Calculated properties

Within r²SCAN, with a whole hole, SOF2 (Pca21) is found to have an absorption cross-section at the first S K-edge peak with a full core hole of 0.768 Mb, an energy of the first absorption maximum at the sulfur K edge in the full-core-hole (FCH) approximation of 2477.2 eV, a S K-edge energy at the first inflection point (full core hole) of 2476.6 eV and a photon energy of the most intense S 1s NEXAFS resonance with a full core hole of 2477.2 eV.